{"formula": "Au2CuMg3", "sg": "Cmmm", "xc": "DFT-r2SCAN", "resistivity × MFP, worst axis [×10⁻¹⁶ Ω m²]": 10.3}
{"formula": "SrAg2As2", "sg": "P4/nmm", "xc": "DFT-r2SCAN", "strontium 4d density of states at the Fermi energy per eV per strontium atom": 0.17, "silver 4d density of states at the Fermi energy per eV per silver atom": 0.13, "arsenic 4s density of states at the Fermi energy per eV per arsenic atom": 0.027, "arsenic 4p density of states at the Fermi energy per eV per arsenic atom": 0.58}
{"formula": "Rh3SrSi2", "sg": "Imma", "xc": "DFT-r2SCAN", "remark": "metallic, and in good metals electrons carry most of the heat", "bulk modulus divided by modulus of rigidity": 1.83, "speed of sound (longitudinal) [km s⁻¹]": 5.98, "speed of sound (transverse waves) [km s⁻¹]": 3.36, "mean sound velocity vm [km s⁻¹]": 3.74, "Debye temp. [K]": 438, "minimum phonon thermal conductivity [W/(m K)]": 1.1}
{"formula": "GaPdIrZr", "sg": "F-43m", "xc": "DFT-r2SCAN", "wavelength of the reflectance dip [nm]": 480, "reflectivity at the dip wavelength [%]": 38}